DFT results

Zr2AuGe2 (P4/mbm), Ti substituting for Zr, 1 in 12; OFR2; N(E) within ~0.4 eV of EF 0.442 states/eV per atom
Nb-Ru-Ga compound Nb3Ru4Ga (#166), Nb_Ga[0] defect, 32-atom supercell, referenced to the pure elements; hybrid DFT (HSE06) (remark: doubtful: it includes the strain energy of another functional's geometry); formation energy 1.7 eV